[PET-OMAD-S (machine-learned potential)] N3TiVZr (P3m1, No. 156), -0.8% uniaxial deformation along [1-100]: energy relative to the unstrained cell = 0.538 meV/atom, uniaxial stress, positive in tension = -2.186 GPa
[DFT-PBE] fluorite-type SiO2 (Fm-3m): lowest optical phonon at the zone centre (negative if imaginary) = 254.1 cm⁻¹, mean electronic relative permittivity = 4.463; vs measured: SiO2 (α-quartz, P3121): electronic permittivity = 2.4